Simulation summary

formula  system  method  remark  log₁₀(k_1/s⁻¹), forward step, per site with θ = 1 for each adsorbed reactant, T = 200 °C  log₁₀(k_1/s⁻¹), forward step, per site with θ = 1 for each adsorbed reactant, T = 300 °C  log₁₀(k_1/s⁻¹), forward step, per site with θ = 1 for each adsorbed reactant, T = 400 °C
CH2CH2I* + O* → CH2ICH* + OH* on Mo(110)  -  harmonic transition-state theory on optB88-vdW//rev-vdW-DF2  the same calculation in rev-vdW-DF2 missed its lab check on barriers; only an estimate, as no saddle converged; a reactant or product has no intact minimum  6.6  7.5  8.2
reaction Ru(Me-amd)2* + H* → Ru(Me-amd)* + HMe-amd* on Ru(10-15)  HMe-amd: N,N'-dimethylacetamidine, Me-amd: N,N'-dimethylacetamidinate  harmonic transition-state theory on optB88-vdW//rev-vdW-DF2  the same calculation in rev-vdW-DF2 missed its lab check on barriers; the barrier may be far too high, as the path may not begin at the reactant's lowest pose  -1.4  1.2  3.1